Calculated properties

Bi2Br2ClI3, sheet by PET-MAD-S 1.6+D3(BJ) (machine-learned potential) => ΔE$_{mix}$ vs. isostructural 2D Bi$_2$Br$_3$I$_3$ and 2D Bi$_2$Cl$_3$I$_3$ 0.046 meV atom⁻¹